DFT results

| compound | symmetry | theory | result |
|---|---|---|---|
| triclinic HSeF | P1 | r2SCAN+rVV10 | mean atomic volume 15.2 Å³ per atom |
| AlPuF6 | Fm-3m | r2SCAN+U | energy separation between the spin-up and spin-down valence band maxima 4.00 eV; spin splitting between the conduction band edges 1.56 eV |
| tetragonal CaCrIn5 | P4/mmm | DFT (r2SCAN) | small-sphere absorption in water over the 400–700 nm range 13 μm²/μm³; small-sphere absorption in water over the 700–1350 nm range 3.6 μm²/μm³ |
| Hf2Ti3N4 | P-3m1 | DFT (r2SCAN) | C11 469 GPa; C12 116 GPa; C13 141 GPa; C33 447 GPa; C14 34.0 GPa |
| monoclinic Li2USnTe4 | P2/m | r2SCAN+rVV10 | formation energy relative to the convex hull 47 meV per atom; crystal binding energy relative to isolated atoms 3.70 eV/atom; theoretical density 6.25 g/cm^3; formation energy with SOC -0.852 eV/atom |
| K2Ge3As3 | Pnnm | r2SCAN+rVV10 | average partial charge on potassium by Bader partitioning 0.78 e; average partial charge on germanium by Bader partitioning 0.18 e; average partial charge on arsenic by Bader partitioning -0.71 e |
| tetragonal MnTiO4 | I-4m2 | r2SCAN+U | EFG Vzz (Mn) -1.32 ×10²¹ V/m²; ηQ(Mn) 0.00; modulus of the manganese nuclear quadrupole coupling e²Qq/h 10.5 MHz; highest nuclear quadrupole resonance frequency of manganese 3.16 MHz; EFG Vzz (Ti) 0.54 ×10²¹ V/m²; ηQ(Ti) 0.00 |
| monoclinic Ca5GeSe6 | C2/m | r2SCAN+rVV10 | average partial charge on calcium by Bader partitioning 1.49 e; average partial charge on germanium by Bader partitioning 0.80 e; average partial charge on selenium by Bader partitioning -1.38 e |